First-principles data

DFT-PBE predicts that NbCrCN in P3m1, no. 156 has a density of states within about 0.2 eV of the Fermi level of 0.520 states/eV per atom, a mean Fermi velocity of 2.592 10⁵ m/s, a Drude plasma energy (mean over directions) of 3.584 eV, a Drude plasma energy (in the basal plane) of 3.949 eV, a Drude plasma energy (along c) of 2.708 eV and a resistivity times mean free path, ρλ (mean over directions) of 12.85 10⁻¹⁶ Ω m².
WC gives HfNbO4 in P-4m2, no. 115 a density of states within about 0.2 eV of the Fermi level of 0.642 states/eV per atom.
WC gives NbW2CN2 in Cm, no. 8 (-0.75% biaxial strain in the (001) plane) a density of states within about 0.2 eV of the Fermi level of 0.302 states/eV per atom.
DFT-PBE predicts that zirconium cobalt hydride (ZrCoH3) in Cmcm, no. 63 (+3.38% shear strain between [001] and [010]) has a density of states within about 0.2 eV of the Fermi level of 0.371 states/eV per atom, a spin polarisation near the Fermi level of 0.83 %, a largest spin moment on one atom of 0.647 μB, an energy relative to the unstrained cell of 1.899 meV/atom and a shear stress of 2.261 GPa.
DFT (LDA) predicts that Au3Ni in Pm-3m, no. 221 (on the lattice of Pt3Ni) (remark: doubtful) has a density of states within about 0.2 eV of the Fermi level of 0.442 states/eV per atom.
DFT-PBE gives Ti4NbN5 in I4/m, no. 87 (-1.5% biaxial strain in the (001) plane) (remark: doubtful: the k-mesh, or the interpolation on it, may be too coarse) a density of states within about 0.2 eV of the Fermi level of 0.383 states/eV per atom.
DFT-PBEsol predicts that CuAgAl in Pmmm, no. 47 has a density of states within about 0.2 eV of the Fermi level of 0.349 states/eV per atom and a mean Fermi velocity of 9.178 10⁵ m/s.
DFT-PBEsol gives an isolated sheet of niobium dioxide (NbO2) a density of states within about 0.2 eV of the Fermi level of 0.747 states/eV per atom.
DFT (LDA) gives IrNiSi in F-43m a density of states within about 0.2 eV of the Fermi level of 0.772 states/eV per atom and a mean Fermi velocity of 3.774 10⁵ m/s.
MS2 predicts that Zn4PtSeTe4 in P4mm, no. 99 (remark: doubtful) has a density of states within about 0.2 eV of the Fermi level of 0.359 states/eV per atom.
DFT-PBE predicts that NiSnAs2 in R3m, no. 160 (-1% uniaxial strain along [11-20]) has a density of states within about 0.2 eV of the Fermi level of 0.623 states/eV per atom, a mean Fermi velocity of 5.157 10⁵ m/s, an energy relative to the unstrained cell of 0.320 meV/atom and a uniaxial stress, positive in tension of -0.466 GPa.
DFT-PBE gives Ca6AuGa in C2/m, no. 12 a density of states within about 0.2 eV of the Fermi level of 0.997 states/eV per atom.
DFT (LDA) gives monoclinic CoGe in C2/m (+0.8% biaxial strain in the (001) plane) a density of states within about 0.2 eV of the Fermi level of 0.542 states/eV per atom, an energy relative to the unstrained cell of 1.732 meV/atom and a mean in-plane stress, positive in tension of 2.745 GPa.
DFT-PBEsol gives alpha-scandium (+2.25% biaxial strain in the (10-10) plane, other dimensions held) a density of states within about 0.2 eV of the Fermi level of 2.041 states/eV per atom, a mean Fermi velocity of 2.277 10⁵ m/s, an energy relative to the unstrained cell of 10.19 meV/atom and a mean in-plane stress, positive in tension of 2.792 GPa.
SCAN predicts that VMo3 in Cmmm has a density of states within about 0.2 eV of the Fermi level of 0.508 states/eV per atom and a mean Fermi velocity of 6.387 10⁵ m/s.
WC predicts that NaCl-type scandium monosulfide has a density of states within about 0.2 eV of the Fermi level of 0.540 states/eV per atom, a mean Fermi velocity of 7.165 10⁵ m/s, a Drude plasma energy (mean over directions) of 6.517 eV and a resistivity times mean free path, ρλ (mean over directions) of 8.776 10⁻¹⁶ Ω m².
LAK gives Pb2AsVO6 in Pmm2 a density of states within about 0.2 eV of the Fermi level of 0.176 states/eV per atom, a spin polarisation near the Fermi level of 76.17 % and a largest spin moment on one atom of 0.580 μB.
r2SCAN+rVV10 predicts that TaNbS2Se2 in P3m1 has a density of states within about 0.2 eV of the Fermi level of 0.814 states/eV per atom.
DFT-PBE predicts that rhombohedral copper scandium oxide (at 6 GPa) has a density of states within about 0.2 eV of the Fermi level of 1.061 states/eV per atom and a mean Fermi velocity of 1.644 10⁵ m/s.
In experiments on FePt3 (Pm-3m), the ordered moment is 3.3 μB (Cu3Au type, for Fe, 0 K, saturation moment). optB88-vdW gives L12 FePt3 in Pm-3m, no. 221 (remark: not the ground state) a density of states within about 0.2 eV of the Fermi level of 1.101 states/eV per atom, a mean Fermi velocity of 3.080 10⁵ m/s, a spin polarisation near the Fermi level of -34.76 % and a largest spin moment on one atom of 3.277 μB.
As measured, FeS (hexagonal) has an ordered moment of 4 μB (for Fe, neutron diffraction). DFT-PBEsol gives iron(II) sulfide (FeS) in P63/mmc, no. 194 a density of states within about 0.2 eV of the Fermi level of 0.988 states/eV per atom, a spin polarisation near the Fermi level of -11.60 % and a largest spin moment on one atom of 0.156 μB.
SCAN predicts that K2TaBiO6 in P4/mmm has a density of states within about 0.2 eV of the Fermi level of 0.215 states/eV per atom.
optB88-vdW gives CuAg in Pm-3m, no. 221 a density of states within about 0.2 eV of the Fermi level of 0.294 states/eV per atom, a mean Fermi velocity of 12.61 10⁵ m/s, a shear modulus (Hill average) of 24.51 GPa, a Young's modulus (Hill average) of 68.68 GPa, an elastic constant C11 of 119.5 GPa and an elastic constant C12 of 113.7 GPa.
DFT-r2SCAN gives TiZr4N5 in Immm, no. 71 a density of states within about 0.2 eV of the Fermi level of 0.351 states/eV per atom.
LDA+SOC predicts that ZrRu3C in Pm-3m has a density of states within about 0.2 eV of the Fermi level of 0.319 states/eV per atom.
PBE+rVV10L predicts that Hf3VCN3 in Amm2, no. 38 (+3% shear strain between [010] and [001]) has a density of states within about 0.2 eV of the Fermi level of 0.364 states/eV per atom, a spin polarisation near the Fermi level of 12.63 % and a largest spin moment on one atom of 0.958 μB.
DFT-PBE predicts that NbOsCo3Cu3 in P-4m2, no. 115 has a density of states within about 0.2 eV of the Fermi level of 1.037 states/eV per atom, a spin polarisation near the Fermi level of -19.87 % and a largest spin moment on one atom of 1.033 μB.
DFT-r2SCAN gives Hf2Ge in I4/mcm, no. 140 (+3% biaxial strain in the (100) plane, other dimensions held) a density of states within about 0.2 eV of the Fermi level of 0.368 states/eV per atom and a mean in-plane stress, positive in tension of 9.128 GPa.
WC gives rock-salt tin antimonide (+3% biaxial strain in the (001) plane) a density of states within about 0.2 eV of the Fermi level of 0.515 states/eV per atom, a mean Fermi velocity of 12.26 10⁵ m/s, an energy relative to the unstrained cell of 22.14 meV/atom and a mean in-plane stress, positive in tension of 3.827 GPa.
DFT-PBE gives Ti2MoCN2 in Imm2, no. 44 (on the lattice of Ti2HfCN2) a density of states within about 0.2 eV of the Fermi level of 0.442 states/eV per atom.
DFT-PBE predicts that NbMoN2 in Pmm2, no. 25 (on the lattice of WMoN2) has a density of states within about 0.2 eV of the Fermi level of 0.401 states/eV per atom and a mean Fermi velocity of 4.607 10⁵ m/s.
SCAN gives Ta3Nb2C5 in C2/m, no. 12 (+2.4% biaxial strain in the (001) plane, other dimensions held) a density of states within about 0.2 eV of the Fermi level of 0.333 states/eV per atom.